First-principles data

We ran rev-vdW-DF2//r²SCAN+rVV10 on the reaction O-InMe2* + H2O → O-InMe(OH)* + CH4 (co-reactant's ligand exchange; following O-H* + InMe3 → O-InMe2* + CH4; the grafted In is bonded to one O and one OH of the surface) on α-cristobalite SiO2(101) with 4.9 single silanols per nm² (1.63 nm² cell) (remark: r2SCAN+rVV10 missed its lab check on barriers) and found that its barrier height referenced to the adsorbed state is 1.15 eV, its transition-state energy relative to the separated reactants is 0.45 eV and its reverse activation barrier measured from the adsorbed final state is 1.49 eV.
When the complex formed by Mg substituting for Al and F substituting for O in sapphire (Al2O3) (lowest-energy configuration for each charge state) is calculated with HSEsol (remark: the pair may not be bound; not checked against measurements), the lowest principal elastic dipole moment at charge -2 and E_F = E_v (positive sign: defect expands the lattice) is 3.9 eV, the middle eigenvalue of the elastic dipole tensor, charge state -2, E_F at the valence band maximum (positive for lattice expansion) is 24.0 eV and the largest principal value of the elastic dipole tensor in charge state -2 with the Fermi level at the VBM (positive for lattice expansion) is 27.2 eV.
We ran DFT (PBEsol) on the coincidence interface of Cu(111) with Mo(110) (matched at 10:8 surface cells, rotated by 5.3°, Mo strained by 0.3% and -1.7%) (remark: not checked against measurements; an idealized interface) and found that its energy per unit area to cleave the Cu just behind its interfacial layer is 3.23 J/m^2.
When As substituting for Zn in wurtzite OZn (charge state +1, free-carrier scattering neglected, defect concentration 1 × 10²⁰ cm⁻³, directionally averaged) is calculated with HSE06 (partly with r²SCAN force constants) + T-matrix and Boltzmann transport (remark: the same calculation in r2SCAN missed its lab check on dopants that give free carriers; the defect's scattering is probably a little low), the κ_lat at 300 K with the defect modeled as a pure force-constant perturbation is 26.2 W m⁻¹ K⁻¹.
When an In atom (neighbours O at 2.05, 2.13, 2.13, 2.19 and 2.22 Å; nearest metal In at 3.06 Å; 4.76 Å from the defect) at an O vacancy (charge +1; the missing O was bonded to 1 In and 2 Ga; nearest metals In at 2.1 Å, Ga at 2.2 Å, Ga at 2.4 Å, Ga at 3.2 Å and In at 3.8 Å) in amorphous 3:2:1 indium-gallium-zinc oxide is calculated with LAK on r²SCAN geometries (remark: a learned potential made the glass; this form is never the stable one in HSE06), the integrated s spin density within the atom's PAW sphere is 0.002 electrons, the on-site p spin magnetisation within the PAW radius is 0.001 electrons and the spin-up minus spin-down d occupation in the atom's PAW sphere is 0.000 electrons.
We ran harmonic transition-state theory on optB88-vdW//rev-vdW-DF2 on the reaction Cu(cod)* → Cu(cyclo[CH2CH2CHCHCH2CHCHCH])* + H* on Al-terminated θ-CuAl2(001) (cod: 1,5-cyclooctadiene) (remark: the same calculation in rev-vdW-DF2 missed its lab check on barriers; the barrier may be too low, as DFT didn't follow the whole path) and found that its 200 °C forward rate constant, log10(k/s⁻¹) is 1.7, its 300 °C forward rate constant, log10(k/s⁻¹) is 3.9, its 400 °C forward rate constant, log10(k/s⁻¹) is 5.4 and its log10 of the reverse rate coefficient in s⁻¹ per surface site at 300 °C, for unit coverages of the reacting species is 3.3.
When the gas-phase reaction AlMeF2 → AlMeF + F is calculated with CCSD(T)//PBE0-D3(BJ) (remark: not checked against measurements), the BDE_298 is 663.9 kJ mol⁻¹.
When P42/nmc-phase ZrO2 whose cation sites are 3.12% Sr and whose O sites are 1.56% vacant, the vacancies compensating the dopant (0% biaxial strain relative to the polar phase's (001) plane, lowest-energy orientation for this phase, one Zr31SrO63 SQS cell) is calculated with DFT (PBEsol) (remark: not checked against measurements; the tetragonal cell is distorted, and is tetragonal only on average), the orientationally averaged ε_∞ is 5.41.
When the gas-phase reaction Zr(OMe)3(OEt) → ZrH(OMe)3 + MeCHO is calculated with transition-state theory on r²SCAN-D4//ωB97M-V (remark: not checked against measurements; the saddle lies below the separated products), the base-10 logarithm of the high-pressure limiting rate constant (in s⁻¹) at 200 °C is -9.0, the base-10 logarithm of the high-pressure limiting rate constant (in s⁻¹) at 300 °C is -5.1 and the base-10 logarithm of the high-pressure limiting rate constant (in s⁻¹) at 400 °C is -2.3.
When the reaction Si-O + NH3 → Si-NH2 + H-O of one molecule with one Si-O bond in Si36O75H6 model of amorphous SiO2 with a 1:6 OH-to-Si ratio (min. found across such bonds) is calculated with r²SCAN+rVV10 (remark: barely checked against measurements; the glass is a bond-switching model; probably about 0.2 eV too low, to judge by coupled cluster on molecules), the energy of the transition state with respect to the separated reactants (free molecule and glass) is 0.24 eV.
When Cu substituting for Ti in tetragonal O3SrTi [I4/mcm] (charge -2, spin 1/2, about C1 symmetry, nucleus: O with 1 Ti at 1.86 Å, 1 Cu at 1.98 Å and 4 Sr at 2.69 to 2.78 Å, 1.98 Å from the atom with the most spin, mean of 2 alike) is calculated with HSE06 hybrid DFT (remark: some of the distortion may be the host's own), the spin-up minus spin-down p occupation in the atom's PAW sphere is 0.048 electrons.
When the reaction AlMe3 → AlMe2* + Me* (AlMe3 = trimethylaluminium) at a full inhibitor layer of bis(dimethylamino)dimethylsilane (bound by SiMe2(NMe2)2 → SiC4H12N* + C2H6N*; 1.3 per nm²) on clean W(110) surface (A = 1.48 nm², P = 10 Pa) is calculated with transition-state theory on optB88-vdW//r²SCAN+rVV10 (remark: not checked against measurements; from a constrained structure, not a true saddle; the product can fall back, so it assumes a further step that takes 1 s; the top may be a constrained point on the way into the layer; with estimated vibrations), the log10 of the net turnover frequency in s⁻¹ at 150 °C, neglecting competing reactions is -10.3, the log10 of the net turnover frequency in s⁻¹ at 250 °C, neglecting competing reactions is -11.2 and the log10 of the net turnover frequency in s⁻¹ at 350 °C, neglecting competing reactions is -11.8.
When the gas-phase reaction CoCp(CO)(NMe3) → CoCp(CO) + NMe3 is calculated with a collision-limit estimate on r²SCAN-D4//PBE0-D3(BJ) (remark: not checked against measurements; a ground state's spin is unsure), the maximum possible log10 k∞ at 200 °C, k∞ in s⁻¹ is 11.3 and the maximum possible log10 k∞ at 300 °C, k∞ in s⁻¹ is 12.4.
When H_i in a-Ga-Zn-O (Ga:Zn = 1:2) (q = -1, O–H group with O–Zn = 2.00, 2.06 Å, O–Ga = 2.12 Å, H···O = 1.68 Å to the next O) is calculated with r2SCAN meta-GGA (remark: a learned potential made the glass; this method's wavenumbers just missed their lab check), the O-H stretching vibration wavenumber without anharmonic correction is 3119 cm-1, the bond length d(O-H) is 0.996 Å and the Bader charge on H is 0.62 e.
We ran DFT (PBEsol) on tin segregated at the Mo(001)∥TiN(001) coincidence interface (0.79 nm² of interface per solute atom, surface cell ratio 8:9, relative rotation 45°, residual TiN strain -0.7% / -0.7%) (remark: not checked against measurements; an idealized interface, with no sites tried inside the TiN) and found that its solute binding energy at the most stable site relative to a substitutional site in bulk Mo, negative if bound is -1.29 eV.
We ran binary-encounter-Bethe (BEB) theory on Hartree-Fock orbitals with an ωB97M-V threshold on gaseous VCl2 (name: vanadium dichloride) (remark: not checked against measurements; Hartree-Fock's electronic state may differ from DFT's) and found that its electron-impact TICS at 70 eV is 9.54 Å², its electron-impact TICS at 100 eV is 9.25 Å², its electron-impact TICS at 200 eV is 7.37 Å², its electron-impact TICS at 500 eV is 4.36 Å² and its electron-impact TICS at 1000 eV is 2.66 Å².
When an O atom (bonded to 2 In and 1 Ga; 3.68 Å from the defect) at interstitial H (charge +1; as a hydroxyl; nearest metals Ga at 2.4 Å, In at 2.7 Å, Ga at 2.8 Å, In at 2.9 Å and In at 3.1 Å) in a-InGaO (In:Ga = 1:1) is calculated with r2SCAN meta-GGA (remark: not checked against measurements; a learned potential made the glass; includes a lasting rearrangement of the glass; without the cell's charged background, about 0.2 eV higher per unit of positive charge; with the core hole its sign may differ), the ΔE_B(O 1s, initial state) with respect to the pristine-film O average is -0.51 eV and the defect-induced initial-state shift in the O 1s binding energy of the same atom is -0.10 eV.
When the etch step (*N)2(*NH)SiCl + H2O(g) → (*N)2SiCl(OH)···*NH2 (H2O adding across the Si-N back bond (to *NH)) on β-Si3N4(0001) surface with 6.0 NH2 groups and 6.0 NH groups per nm² (1.50 nm² supercell) is calculated with r²SCAN+rVV10, the slab HOMO energy vs. vacuum before the reaction step is -4.51 eV, the lowest unoccupied level of the slab relative to the vacuum level before reaction is -0.60 eV and the out-of-plane dipole change per cell at the transition state (relative to the surface before reaction, positive outwards) is -0.24 e Å.
We ran DD-r²SCAN on the complex formed by O substituting for N and Li substituting for Al in wurtzite AlN (lowest-energy configuration for each charge state) (remark: not checked against measurements) and found that its lowest principal elastic dipole moment at charge -1 and E_F = E_v (positive sign: defect expands the lattice) is -5.5 eV, its middle eigenvalue of the elastic dipole tensor, charge state -1, E_F at the valence band maximum (positive for lattice expansion) is 5.8 eV and its largest principal value of the elastic dipole tensor in charge state -1 with the Fermi level at the VBM (positive for lattice expansion) is 7.2 eV.
We ran ωB97M-V//r²SCAN+rVV10 on atomic Br adsorbed on hydroxylated monoclinic HfO2(-111), with 2.3 terminal OH and 2.3 bridging OH per nm² (adsorbate surface density 0.76 × 10¹⁸ m⁻²) (remark: not checked against measurements) and found that its ΔE_ads (negative means binding) is -0.67 eV and its adsorption energy relative to ½ Br2 is 0.35 eV.
We ran r²SCAN+rVV10 on the polar Pca2₁ phase of ZrO2 with 3.12 cat.% La and F on 1.56% of anion sites (zero external stress, one special quasi-random Zr31LaO63F cell, domain-wall-free switching with interchange of the spacer and polar layers) and found that its transition-state volume per cation is 34.43 Å³ and its calculated E_gap (at the transition state) is 4.61 eV.
We ran ωB97X-D3(BJ) on gaseous MoF2Cl (name: chlorodifluoromolybdenum) and found that its ω_harm (mode 1 of 6, numbered by increasing wavenumber) is 118 cm-1, its ω_harm (mode 2 of 6, numbered by increasing wavenumber) is 128 cm-1, its ω_harm (mode 3 of 6, numbered by increasing wavenumber) is 166 cm-1, its ω_harm (mode 4 of 6, numbered by increasing wavenumber) is 430 cm-1, its ω_harm (mode 5 of 6, numbered by increasing wavenumber) is 690 cm-1 and its ω_harm (mode 6 of 6, numbered by increasing wavenumber) is 701 cm-1.
We ran r2SCAN meta-GGA on interfacial B at coincident Ir(111)/Ti(0001) (one solute per 1.02 nm² of interface, lattice-matched at 16:13 surface cells with a 13.9° twist, mismatch strain of 2.7% and 2.7% taken up by Ti) (remark: not checked against measurements; an idealized interface, with no sites tried inside the Ti; the interface's composition is only metastable; the conductor would break within itself first) and found that its E_seg^FS, interstitial solute from bulk Ir to the Ir fracture surface (negative = bound) is -1.37 eV.
When tetragonal Nb5Ni4P4 [I4/m] (r2SCAN-relaxed structure) is calculated with r²SCAN + SOC, the ρ₀λ product along a (constant mean free path approximation) is 25.4 ×10⁻¹⁶ Ω m², the (ρ₀λ)_c, constant mean free path is 21.2 ×10⁻¹⁶ Ω m² and the product of bulk resistivity and electron mean free path ρ_0λ (constant λ, conductivity averaged over directions) is 23.8 ×10⁻¹⁶ Ω m².